- EuHCl in #129, +0.5% [110] uniaxial strain: HSE06 calculated energy band gap 2.0 eV
- 36H-SiC: PBEsol+D3(BJ) calculated energy band gap 1.7 eV [measured: SiC (phase not stated): band gap 3.0 eV (indirect, at low temperature)]
- lead vanadium oxide (PbVO₃) in #11, opposite spins on successive (010) layers: TM calculated energy band gap 0.9 eV
- In₂GaBNP₃ in #1, biaxially strained by +1% in the (010) plane: HSE06 calculated energy band gap 0.8 eV
- intermetallic Ni₃Li in #25: WC calculated energy band gap 0.0 eV
- intermetallic Ir₂Rh₃Ag in #156, -0.75% [0001] uniaxial strain: r2SCAN calculated energy band gap 0.0 eV
- Zn₂Ge₂PAs₃ in #5: PBEsol calculated energy band gap 0.4 eV
- nickel rhenium oxide (NiRe₂O₈) in #147, magnetic configuration: parallel: rev-vdW-DF2 calculated energy band gap 1.4 eV
- C₅H₅ClIN in #11: DD-r2SCANH calculated energy band gap 4.4 eV
- zirconium indium nitride (Zr₃InN) in #221: HSE03 calculated energy band gap 0.0 eV
- lead zinc sulfide (Pb₂Zn₃S₅) in #160: PBEsol calculated energy band gap 0.6 eV
- La₂Ir₄GeSn₃ in #115: TM calculated energy band gap 0.0 eV